Task: estimate the hybrid DFT (HSE06) result for a Si dangling bond (backed by three Si, a centre of the Pb family) near the interface of SiO2/Si(111) (1.1 Å on the silicon side of interface no. 1) (remark: one site in one model; this method failed its lab check).
Answer: vertical CTL (-1 → 0) referenced to the Si VBM 0.63 eV, E_rel (q: -1 → 0, after the vertical transition) 0.44 eV and configuration coordinate displacement ΔQ for the 0/-1 transition 3.0 amu^½ Å